First-principles data

As measured, AlPO4·2H2O (P21/c) has a density of 2.535 g/cm³ (metavariscite, X-ray density).
Task: estimate the DFT (r2SCAN) result for AlPO4·2H2O in No. 14.
Answer: E_above_hull 0.0 meV/atom, E_coh 4.75 eV atom⁻¹ and calculated density 2.52 g/cc

Task: estimate the DFT (r2SCAN) result for AgHf4N3 in R-3m.
Answer: absorption cross section per unit volume of a small sphere in water from 400 to 700 nm 22 μm²/μm³ and absorption cross section per unit volume of a small sphere in water from 700 to 1350 nm 4.1 μm²/μm³